| Compound | Space group | measured | Functional | Formation energy from the elements [eV/atom] |
|---|---|---|---|---|
| PdTi3S6 | No. 157 | - | r²SCAN | -1.3 |
| CdCl2 | No. 166 | formation enthalpy -391.5 kJ/mol (298 K) | r²SCAN+D4 | -1.4 |
| AlGeF7 | No. 74 | - | r²SCAN | -3.1 |
| BaMgSbAs | Imm2 | - | r²SCAN+rVV10 | -1.1 |
| TeO2 | No. 43 | TeO2 (P41212): formation enthalpy -77.3 kcal/mol, or -1.12 eV/atom (298 K) | HSE | -0.9 |
| ThRhAl | P-62m | - | r²SCAN | -0.9 |
| Mg3Ir | No. 194 | - | r²SCAN | -0.3 |
| NaBaFeH7 | No. 31 | - | r²SCAN | -0.3 |